Simulation summary

When the (100) Sn₈Ga₁₁Mg₈As₂₇ surface (I4̄) is calculated with DFT-r2SCAN, the ionization potential is 5.0 eV. We ran DFT-r2SCAN on PbSi2O5 (Pnma) and found that its mean atomic volume is 15 Å3/atom.